Computed values

ZrSi deposited on a-HfO2; r2SCAN (remark: a learned potential made the glass); work function of the separated electrode: 3.417 eV; work per unit area to separate the interface without relaxation: 2.129 J/m²
crystalline Re3Tc deposited on a-Al2O3, interfacial oxygen 2 nm⁻²; r2SCAN (remark: a learned potential made the glass); work function of the separated electrode: 5.002 eV; work per unit area to separate the interface without relaxation: 1.461 J/m²
W3Os deposited on a-ZrO2; r2SCAN (remark: a learned potential made the glass); work function of the separated electrode: 4.446 eV; work per unit area to separate the interface without relaxation: 3.226 J/m²
crystalline Ir3Pt on amorphous ZrO2 with 4.5 O/nm² between them; r2SCAN (remark: a learned potential made the glass); work function of the separated electrode: 6.295 eV; work per unit area to separate the interface without relaxation: 1.683 J/m²
largely disordered Ir3La deposited on a-HfO2, interfacial oxygen 4.5 nm⁻²; r2SCAN (remark: a learned potential made the glass); work function of the separated electrode: 3.076 eV
crystalline HfZrN2 on amorphous ZrO2 with 4.5 O/nm² between them; r2SCAN (remark: a learned potential made the glass); work function of the separated electrode: 5.498 eV
Ru3Mg deposited on a-ZrO2; r2SCAN (remark: a learned potential made the glass); work function of the separated electrode: 3.575 eV; work per unit area to separate the interface without relaxation: 2.692 J/m²
crystalline Pd on amorphous Al2O3 with 2 O/nm² between them; r2SCAN (remark: a learned potential made the glass); work function of the separated electrode: 5.720 eV; work per unit area to separate the interface without relaxation: 1.222 J/m²
crystalline Ir3Hf deposited on a-ZrO2, interfacial oxygen 2 nm⁻²; r2SCAN (remark: a learned potential made the glass); work function of the separated electrode: 4.786 eV; work per unit area to separate the interface without relaxation: 3.839 J/m²
crystalline AuIr deposited on a-HfO2, interfacial oxygen 4.5 nm⁻²; r2SCAN (remark: a learned potential made the glass); work function of the separated electrode: 6.237 eV; work per unit area to separate the interface without relaxation: 2.035 J/m²
crystalline Rh3Ni deposited on a-Al2O3, interfacial oxygen 7 nm⁻²; r2SCAN (remark: a learned potential made the glass); work function of the separated electrode: 6.107 eV; work per unit area to separate the interface without relaxation: 1.434 J/m²
Tc3Ir deposited on a-Al2O3; r2SCAN (remark: a learned potential made the glass); work function of the separated electrode: 4.305 eV; work per unit area to separate the interface without relaxation: 2.057 J/m²